- reaction TiCpCl3* + H* → TiCl3* + CpH* on Si/Ti-terminated Ti5Si3(0001): rev-vdW-DF2 (remark: the program warned about an electronic state; a much lower path may exist; DFT didn't follow the whole path) Ti-C distance in the transition state (breaking bond) 2.26 Å, C-H distance in the transition state (forming bond) 3.73 Å, magnitude of the transition state's imaginary frequency (rigid slab) 107 cm-1, net Bader charge on the adsorbate in the transition state -1.47 e, zero-point correction to the forward barrier -0.08 eV
- reaction TiCpCl3* → TiCl3* + (Cp)* on Si/Ti-terminated C54-TiSi2(131) (axes a < b < c): rev-vdW-DF2 (remark: it probably has a faster way to split; DFT didn't follow the whole path) Ti-C distance in the transition state (breaking bond) 3.60 Å, magnitude of the transition state's imaginary frequency (rigid slab) 46 cm-1, net Bader charge on the adsorbate in the transition state -0.95 e, zero-point correction to the forward barrier -0.09 eV